Crystal & Space group & System & Method & Result \\
\hline
monoclinic Ni4Co2AuIn3 & Pm, #6 & - & GGA-PBEsol & magnetic moment 0.40 μB per atom \\
monoclinic Ba3Zn2Pb2Si2 & Cm, #8 & - & r²SCAN+SOC & calculated band gap 0.00 eV \\
tetragonal Hf3NiRh2 & P4/mmm, #123 & - & MACE-MPA-0 (machine-learned potential) & volume 17.0 Å³ per atom \\
tetragonal Y4AuZn & P4/mmm, #123 & (001) plane strained biaxially by -1.2% & r²SCAN & density of states within about 0.2 eV of the Fermi level 1.279 states/eV per atom; energy relative to the unstrained cell 2.396 meV/atom; mean in-plane stress, positive in tension -1.201 GPa \\
rhombohedral SrMg2Bi2O8 & R-3, #148 & - & mBEEF & calculated smallest direct gap 1.499 eV \\
rhombohedral CsCrTe2 & R3m, #160 & at 0.5 GPa & HSE & calculated band gap 1.04 eV \\
HgMoF6 & P63/mmc & - & GGA-PBEsol & calculated smallest direct gap 0.645 eV \\
ZnSiO3 & Amm2 & on the lattice of ZnGeO3 & evGW@r²SCAN & calculated smallest direct gap 6.341 eV \\
tetragonal Y2ZrIr3 & P4/mmm, #123 & (001) plane strained biaxially by -2% & r²SCAN & strain normal to the (001) plane 1.591 % \\
Ti2Ni3 & Cmcm & +1% uniaxial strain along [100] & SG4 & density of states within about 0.2 eV of the Fermi level 0.750 states/eV per atom; energy relative to the unstrained cell 0.735 meV/atom; uniaxial stress, positive in tension 2.145 GPa \\
rhombohedral SrB2PbS6 & R-3, #148 & - & BEEF-vdW & volume 25.1 Å³ per atom \\
rhombohedral PbHfS3 & R3c, #161 & - & LDA & hole mass (harmonic mean over directions) 0.587 m_e \\